Calculated properties

## C13H20N2O5 (C2/c)
r2SCAN+rVV10 shifted to the HSE06 gap results
refractive index at long wavelengths: 1.63
electronic permittivity: 2.66
refractive index at 589 nm: 1.65
birefringence at long wavelengths: 0.120
birefringence at 589 nm: 0.129
Abbe number: 40